Calculated properties

[HSE06 on r²SCAN geometries] SiC [P63mc], P substituting for C at an a-type threading edge dislocation (TED), 4H polytype, Burgers vector 1/3⟨11-20⟩, line along [0001], glide plane (1-100), lowest core structure found, one defect per 10.1 Å of line (remark: not checked against measurements): most stable charge state (at the core, Fermi level at mid-gap) = 0.00 e, most stable charge state (in the bulk, Fermi level at mid-gap) = 1 e, transition level above the bulk valence band (+2/+1, at the core) = 1.01 eV, transition level above the bulk valence band (+1/0, at the core) = 1.54 eV, transition level above the bulk valence band (0/-1, at the core) = 1.72 eV
[HSE06 on r²SCAN geometries] GaAs [F-43m], tin replacing gallium at the arsenic core of the Lomer edge dislocation, Burgers vector 1/2⟨110⟩, line along ⟨110⟩, glide plane (001), core structure: 5/7 ring, one defect per 16.0 Å of line (remark: not checked against measurements; the crystal between the cell's cores is strongly sheared): most stable charge state (at the core, Fermi level 47% of the way up the gap) = 1 e, most stable charge state (in the bulk, Fermi level 47% of the way up the gap) = 1 e